r²SCAN run on La4AgCu6S10 (P-1) finished: atomic volume = 20 Å³ per atom
r²SCAN run on Sm3CuGeS7 (P63) finished: electric field gradient V_zz at Cu = 8.59 ×10²¹ V/m², asymmetry parameter of the electric field gradient at Cu = 0.00, Cu quadrupolar coupling constant C_Q (absolute value) = 45.7 MHz, highest nuclear quadrupole resonance frequency of copper = 22.8 MHz, electric field gradient V_zz at Ge = -2.30 ×10²¹ V/m², asymmetry parameter of the electric field gradient at Ge = 0.00
HSE06 run on monoclinic Na₂K₃RbBr₆ (C2/m) finished: theoretical energy band gap = 5.5 eV
r²SCAN run on rhombohedral Ag₅Mg (R32) finished: volume-normalized absorption cross section of a small nanosphere in water (400–700 nm) = 23 μm²/μm³, volume-normalized absorption cross section of a small nanosphere in water (700–1350 nm) = 1.3 μm²/μm³
r2SCAN+U shifted to the HSE06 gap run on ZnNiFe4O8 (R3m) finished: direct absorption edge (α = 1 μm⁻¹) = 3.38 eV, theoretical optical absorption onset relative to E_g = 0.63 eV, direct absorption edge (α = 10 μm⁻¹) = 3.47 eV, optical absorption coefficient for vertical transitions at a wavelength of 589 nm = 0.00 per μm, photovoltaic efficiency limit of a 0.5 μm film from direct optical transitions = 1.6 %
r2SCAN+rVV10 run on tetragonal NbFr₂Br₅Cl (I4mm) finished: CBM effective mass = 2.40 m₀
r²SCAN run on orthorhombic NbTa₄B₆ (Cmmm) finished: absorptive part of the interband relative permittivity at 3 eV = 14, absorptive part of the interband relative permittivity at 5 eV = 12
r2SCAN+U+rVV10 run on monoclinic NiCaKCl₆ (C2) finished: electron density-of-states effective mass = 14 m₀, effective density of states in the conduction band at room temperature = 1.4e+21 cm^-3, separation between the lowest conduction band and the next one of the same spin = 1.71 eV, hole mass = 28 m₀, m*_DOS,h = 16 m₀, N_v at room temperature = 1.6e+21 cm^-3
r²SCAN run on HfZr2CoCu2Al3 (Amm2) finished: G-modulus = 73.0 GPa, Young's modulus = 187 GPa, Poisson ratio = 0.28, density = 7.20 g cm⁻³, bulk modulus B = 141 GPa, elastic anisotropy index Aᵁ = 0.72
r2SCAN+rVV10 run on tetragonal Bi₂Ba₇SbO₂ (I4/mmm) finished: theoretical energy band gap = 0.0 eV
r²SCAN run on Ca3Mg4Au4 (Immm) finished: ω_p = 4.00 eV, root-mean-square Fermi velocity = 5.72 ×10⁵ m/s, ρ_0 × λ = 19.6 ×10⁻¹⁶ Ω m², ω_p,min = 3.33 eV, largest principal plasma frequency = 4.70 eV, resistivity–mean free path product along the best axis = 15.1 ×10⁻¹⁶ Ω m²
r²SCAN run on SrNi2Ga2 (I4/mmm) finished: atomic volume = 18 Å³ per atom